DFT results

BaNi2SnSb (P4/nmm, No. 129) was studied in GAM, where its density of states N(E) averaged over approximately EF ± 0.4 eV equals 0.708 states/eV per atom.
Within HSE06 hybrid DFT, Cl_Te (site 1 of 2) in Y8PtP3Te4 (R-3m, No. 166) (doped with 25% chlorine) is found to have a density of states N(E) averaged over approximately EF ± 0.4 eV of 0.460 states/eV per atom.
Within GGA-PBEsol, Ge_Sb in AuSnSb (F-43m, No. 216) (substituted fraction x = 1/8) is found to have a density of states N(E) averaged over approximately EF ± 0.4 eV of 0.406 states/eV per atom.
Within r2SCAN+SOC, Pb_Ag in Pd5AgSi (P4/mmm, No. 123) (substituted fraction x = 1/4) is found to have a density of states N(E) averaged over approximately EF ± 0.4 eV of 0.427 states/eV per atom.
V_O^{×} (site 2 of 5) in TaTi5O12 (C2/m, No. 12) (periodic cell with 36 atoms) was studied in r2SCAN meta-GGA, where its density of states N(E) averaged over approximately EF ± 0.4 eV equals 0.516 states/eV per atom.
V_Sc^{×} in Y2ScGa2 (P4/mbm, No. 127) (periodic cell with 30 atoms) was studied in DFT-LDA, where its density of states N(E) averaged over approximately EF ± 0.4 eV equals 1.053 states/eV per atom.
Nb3Mo4 (R3m) was studied in GGA-PBEsol, where its density of states N(E) averaged over approximately EF ± 0.4 eV equals 0.561 states/eV per atom.
Within r2SCAN+SOC, Zn_Ga^{×} (site 3 of 3) in Ba2ZnGa4Ge3 (P-4m2, No. 115) (periodic cell with 30 atoms) is found to have a density of states N(E) averaged over approximately EF ± 0.4 eV of 0.283 states/eV per atom.
Within r2SCAN meta-GGA, Zn_In (site 2 of 8) in In8N5As3 (P3m1, No. 156) (substituted fraction x = 1/24) is found to have a density of states N(E) averaged over approximately EF ± 0.4 eV of 0.088 states/eV per atom.
Within OFR2, N_Al^{×} in Hf2AlN MAX phase (periodic cell with 32 atoms) is found to have a density of states N(E) averaged over approximately EF ± 0.4 eV of 0.371 states/eV per atom.
A neutral Cl vacancy in a sheet of AgBrCl (36-atom cell) was studied in DFT-LDA, where its density of states N(E) averaged over approximately EF ± 0.4 eV equals 0.786 states/eV per atom.
HfZr4Al (Amm2) was studied in r2SCAN meta-GGA, where its density of states N(E) averaged over approximately EF ± 0.4 eV equals 0.834 states/eV per atom and its energy relative to the composition-weighted average of Hf5Al and Zr5Al in their P-62m forms equals 1.167 meV atom⁻¹.
Cd_Mg^{×} in ordered Mg0.5Cd0.5S0.75Te0.25 (Cmmm, No. 65) (periodic cell with 32 atoms) was studied in mBEEF, where its density of states N(E) averaged over approximately EF ± 0.4 eV equals 0.075 states/eV per atom.
Within GGA-PBEsol, V_Si^{×} (next to 4 Mo, 5 Si and 1 W) in NbWMo2Si8 (I4/mmm, No. 139) (periodic cell with 24 atoms) is found to have a density of states N(E) averaged over approximately EF ± 0.4 eV of 0.409 states/eV per atom.
Hf_Ti (site 1 of 2) in Ti3V2CrC6 (C2/m, No. 12) (substituted fraction x = 1/6) was studied in GGA-PBEsol (remark: doubtful), where its density of states N(E) averaged over approximately EF ± 0.4 eV equals 0.413 states/eV per atom, its spin polarisation of the electronic states near the Fermi level equals 0.17 %, its total magnetic moment per cell equals 0.114 Bohr magnetons and its maximum site-projected spin moment equals 0.768 Bohr magnetons.
PtTe (R-3m, No. 166) was studied in HSE06+D3(BJ), where its density of states N(E) averaged over approximately EF ± 0.4 eV equals 0.374 states/eV per atom.
Sn_Se^{×} (site 1 of 3) in Sc6SnSe5 (C2/m, No. 12) (periodic cell with 36 atoms) was studied in BEEF-vdW, where its density of states N(E) averaged over approximately EF ± 0.4 eV equals 0.518 states/eV per atom.
NbCr4Ga (F-43m, No. 216) was studied in GGA-PBEsol, where its density of states N(E) averaged over approximately EF ± 0.4 eV equals 0.637 states/eV per atom.
Within SOGGA, Hf4Zn5GaAl6 (Fmmm, No. 69) (intermediate pair configuration) (remark: doubtful: the average over energy may be far from the value at the Fermi level itself, and can even change the other way) is found to have a density of states N(E) averaged over approximately EF ± 0.4 eV of 0.278 states/eV per atom.
Y5Rh2Pd (Fmmm, No. 69) was studied in HSEsol, where its density of states N(E) averaged over approximately EF ± 0.4 eV equals 0.681 states/eV per atom.
Within GGA-PBEsol, Rh_Nb in beta-Nb2C (P-31m, No. 162) (substituted fraction x = 1/18) is found to have a density of states N(E) averaged over approximately EF ± 0.4 eV of 0.464 states/eV per atom.
Within r2SCAN+SOC, V_Ta^{×} (site 2 of 2) in HfTa3C4 (I4/mmm, No. 139) (periodic cell with 32 atoms) is found to have a density of states N(E) averaged over approximately EF ± 0.4 eV of 0.234 states/eV per atom.
HfPt3Se5Te3 (P3m1, No. 156) was studied in MS0, where its density of states N(E) averaged over approximately EF ± 0.4 eV equals 0.273 states/eV per atom.
Mg2Nb16C9 (Cm, No. 8) (two solute atoms far from each other) was studied in r2SCAN meta-GGA, where its density of states N(E) averaged over approximately EF ± 0.4 eV equals 0.506 states/eV per atom.